compound  system  functional  remark  result
an N vacancy near the interface of SiO2 on the polar faces of GaN  1.3 Å into the GaN from interface 1, the Ga face, (0001), of GaN against SiO2  hybrid DFT (HSE06)  one site in one model; the defect moves or rebonds away from this site; includes a wider rearrangement of the stack; this method missed its lab check  ε(+1/0) − E_VBM, GaN 2.79 eV; ε(0/-1) − E_VBM, GaN 3.03 eV
interstitial H atom near the interface of Al2O3 with GaN(0001)  z = 0.8 Å into the GaN from interface 2, GaN N face (000-1) against Al2O3, coordination 1 N (q = +1) and 3 Al (q = -1)  TASK  one site in one model; its depth differs with its charge; the same calculation in HSE06 missed its lab check  ε(+1/-1) − E_VBM, GaN 2.38 eV
N vacancy near the heterointerface of Al0.25Ga0.75N grown pseudomorphically on GaN(0001)  3.6 Å deep in GaN from interface 2, the N-polar (000-1) face of GaN in contact with Al0.25Ga0.75N, 4-fold Ga coordinated  hybrid DFT (HSE06)  one site in one model; this method missed its lab check  ε(+3/+1) − E_VBM, GaN 0.47 eV; (+3/+1) charge transition level below the CBM of GaN 2.74 eV; ε(+3/+1) − E_VBM, Al0.25Ga0.75N 0.65 eV; (+3/+1) charge transition level below the CBM of Al0.25Ga0.75N 3.06 eV; ε(+1/0) − E_VBM, GaN 3.08 eV; (+1/0) charge transition level below the CBM of GaN 0.13 eV